RuIr6Ga (P4/mmm), Co substituting for Ru, 1 in 4
functional: HSE06 hybrid DFT
D(E) averaged from about 0.4 eV below to about 0.4 eV above EF: 0.522 states/eV per atom
spin polarization P close to the Fermi level: 3.37 %
total magnetization of the cell: 2.891 Bohr magnetons
maximum local spin moment: 2.449 Bohr magnetons

Y2Fe3Si (P63/mmc), Gd substituting for Y, 1 in 12
functional: DFT (PBEsol)
D(E) averaged from about 0.4 eV below to about 0.4 eV above EF: 0.878 states/eV per atom
spin polarization P close to the Fermi level: -21.39 %
total magnetization of the cell: 31.37 Bohr magnetons
maximum local spin moment: 6.810 Bohr magnetons

Ba2Al3 (P-1)
functional: r2SCAN-L
D(E) averaged from about 0.4 eV below to about 0.4 eV above EF: 0.591 states/eV per atom

Mn2CuGe (P4/mmm), neutral copper monovacancy (V_Cu), 32-atom simulation cell
functional: BLYP
D(E) averaged from about 0.4 eV below to about 0.4 eV above EF: 0.709 states/eV per atom
spin polarization P close to the Fermi level: -28.16 %
total magnetization of the cell: 43.19 Bohr magnetons
maximum local spin moment: 2.768 Bohr magnetons

BaMg6Ga4 (P-6m2), neutral Ga vacancy (8-fold site), 33-atom cell
functional: SCAN+rVV10
D(E) averaged from about 0.4 eV below to about 0.4 eV above EF: 0.330 states/eV per atom

NiAs-type AlAs (P63/mmc), Ge substituting for As, 1 in 36
functional: r2SCAN meta-GGA
D(E) averaged from about 0.4 eV below to about 0.4 eV above EF: 0.211 states/eV per atom

Sn4BiP2 (C2/m)
functional: r2SCAN meta-GGA
D(E) averaged from about 0.4 eV below to about 0.4 eV above EF: 0.354 states/eV per atom

Al4Zr2C5 (R-3m), manganese at the aluminum position (Mn_Al) (site 1 of 2), site fraction 1/12
functional: r2SCAN meta-GGA
D(E) averaged from about 0.4 eV below to about 0.4 eV above EF: 0.110 states/eV per atom
spin polarization P close to the Fermi level: 33.10 %
total magnetization of the cell: 2.146 Bohr magnetons
maximum local spin moment: 1.971 Bohr magnetons

Cu6ZnGa (P-6m2), neutral copper monovacancy (V_Cu) (site 2 of 2), 24-atom simulation cell
functional: DFT (PBEsol)
D(E) averaged from about 0.4 eV below to about 0.4 eV above EF: 0.285 states/eV per atom

TiAu4 (I4/m), Al substituting for Au, 25% Al
functional: BEEF-vdW
remark: doubtful: the average over energy may be far from the value at the Fermi level itself, and can even change the other way
D(E) averaged from about 0.4 eV below to about 0.4 eV above EF: 0.634 states/eV per atom

CrB-type scandium monosilicide, iron at the scandium position (Fe_Sc), site fraction 1/14
functional: r2SCAN meta-GGA
D(E) averaged from about 0.4 eV below to about 0.4 eV above EF: 0.484 states/eV per atom
spin polarization P close to the Fermi level: -3.42 %
total magnetization of the cell: 3.079 Bohr magnetons
maximum local spin moment: 3.028 Bohr magnetons

Sr2MgGa7 (P-4m2), neutral gallium monovacancy (V_Ga) (site 4 of 5), 30-atom simulation cell
functional: HSE06 hybrid DFT
D(E) averaged from about 0.4 eV below to about 0.4 eV above EF: 0.274 states/eV per atom

Co6NiPd (Pmm2)
functional: DFT-LDA
D(E) averaged from about 0.4 eV below to about 0.4 eV above EF: 1.141 states/eV per atom
spin polarization P close to the Fermi level: -42.66 %
maximum local spin moment: 1.582 Bohr magnetons

MgHf2C (R-3m), B substituting for C, 1 in 13
functional: HSE06 hybrid DFT
D(E) averaged from about 0.4 eV below to about 0.4 eV above EF: 0.341 states/eV per atom

TiMnPd14 (P4/mmm), neutral carbon interstitial (C_i), 32-atom simulation cell
functional: r2SCAN meta-GGA
D(E) averaged from about 0.4 eV below to about 0.4 eV above EF: 0.827 states/eV per atom
spin polarization P close to the Fermi level: -8.96 %
maximum local spin moment: 4.207 Bohr magnetons

Heusler FeCo2Ge
functional: BLYP
D(E) averaged from about 0.4 eV below to about 0.4 eV above EF: 1.176 states/eV per atom
maximum local spin moment: 2.760 Bohr magnetons

Hf4TiCN4 (I4/m), neutral C interstitial, 30-atom cell
functional: DFT (PBEsol)
D(E) averaged from about 0.4 eV below to about 0.4 eV above EF: 0.317 states/eV per atom

CaIrZn2 (Cmcm)
functional: HSE06 hybrid DFT
D(E) averaged from about 0.4 eV below to about 0.4 eV above EF: 0.365 states/eV per atom
frequency of the highest optical mode at Γ in the computed cell: 207.5 cm⁻¹

NbMo7 (P4/mmm), vanadium at the niobium position, site fraction 1/4
functional: mTASK
D(E) averaged from about 0.4 eV below to about 0.4 eV above EF: 0.468 states/eV per atom

PdAgS4 (P2/c), neutral S-on-Pd antisite, 24-atom cell
functional: TASK
remark: doubtful: the cell's symmetry or starting geometry may have kept it from a lower structure
D(E) averaged from about 0.4 eV below to about 0.4 eV above EF: 0.462 states/eV per atom

Sr2Au2Ge3 (P21/m)
functional: HSE06 hybrid DFT
D(E) averaged from about 0.4 eV below to about 0.4 eV above EF: 0.264 states/eV per atom

Ge6Si5C3 (Cm)
functional: DFT (PBEsol)
D(E) averaged from about 0.4 eV below to about 0.4 eV above EF: 0.093 states/eV per atom

MoCoP (Pnma)
functional: HSE06 hybrid DFT
D(E) averaged from about 0.4 eV below to about 0.4 eV above EF: 0.332 states/eV per atom

Ti3NbMn4 (Pmmm), tantalum at the titanium position (Ta_Ti) (14-fold site), site fraction 1/12
functional: DFT (PBEsol)
D(E) averaged from about 0.4 eV below to about 0.4 eV above EF: 0.958 states/eV per atom

YZr5Zn6 (Immm), neutral zirconium monovacancy (V_Zr) (site 1 of 3), 24-atom simulation cell
functional: r2SCAN meta-GGA
D(E) averaged from about 0.4 eV below to about 0.4 eV above EF: 0.755 states/eV per atom

HfZr4C4 (I4/m), neutral zirconium monovacancy (V_Zr), 36-atom simulation cell
functional: DFT (PBEsol)
D(E) averaged from about 0.4 eV below to about 0.4 eV above EF: 0.328 states/eV per atom

NiCu5 (Amm2), neutral copper monovacancy (V_Cu) (site 1 of 5), 36-atom simulation cell
functional: r2SCAN meta-GGA
D(E) averaged from about 0.4 eV below to about 0.4 eV above EF: 0.524 states/eV per atom

La2YSc (Cm), neutral scandium monovacancy (V_Sc), 36-atom simulation cell
functional: DFT (PBEsol)
D(E) averaged from about 0.4 eV below to about 0.4 eV above EF: 1.518 states/eV per atom

Au4Ag3Al (P4/mmm), neutral antisite silver on the gold sublattice (Ag_Au) (13-fold site), 32-atom simulation cell
functional: r2SCAN+D3(BJ)
D(E) averaged from about 0.4 eV below to about 0.4 eV above EF: 0.259 states/eV per atom

IrSn2 (Fm-3m), germanium at the tin position (Ge_Sn), 12.5% Ge substitution
functional: optB88-vdW
D(E) averaged from about 0.4 eV below to about 0.4 eV above EF: 0.476 states/eV per atom

Sc3AuIn2 (P4/mmm)
functional: DFT (PBEsol)
D(E) averaged from about 0.4 eV below to about 0.4 eV above EF: 0.879 states/eV per atom

Pt2Ga2Al (P-3m1), Si substituting for Ga, 1 in 18
functional: r2SCAN meta-GGA
D(E) averaged from about 0.4 eV below to about 0.4 eV above EF: 0.181 states/eV per atom